## tetragonal Ag4Mg8La in I4/mmm
DFT-r2SCAN results
elastic constant (C11): 106 GPa
elastic constant (C12): 27.0 GPa
elastic constant (C13): 30.8 GPa
elastic constant (C33): 112 GPa
elastic constant (C44): 14.2 GPa
elastic constant (C66): 17.2 GPa

## Mg14ZnMnO16 in Pmmm
r2SCAN+U results
elastic constant (C44): 144 GPa
elastic constant (C55): 144 GPa
elastic constant (C66): 145 GPa

## monoclinic Pt5Mn in C2/m
DFT-r2SCAN results
elastic constant (C46): 14.8 GPa

## monoclinic ordered Mg2In0.5Ga0.5 in C2/m
DFT-r2SCAN results
elastic constant (C44): 16.6 GPa
elastic constant (C55): 20.7 GPa
elastic constant (C66): 16.6 GPa
elastic constant (C15): -2.0 GPa
elastic constant (C25): 0.3 GPa
elastic constant (C35): -2.1 GPa